Computed values

HSE06 on r2SCAN+rVV10 geometries run on a free-standing (001) film of 8 cation layers cut from polar orthorhombic (Pca21) ZrO2, polar axis c, with 2 × (O replaced by 2 F) on each face per 27 Å² cell, faces named by its polarization as cut (remark: not checked against measurements; the film left that phase as it relaxed, and what it became depends on the search) finished: area-normalized excess energy ΔE/2A (average of both faces, relative to the crystal and free HF and H₂O at 0 K) = -1.587 J m⁻², energy with respect to the bulk monoclinic (P21/c) phase and isolated HF and H₂O molecules at 0 K = -267.9 meV per cation, difference in vacuum energy level, positively poled face minus negatively poled face = 0.01 eV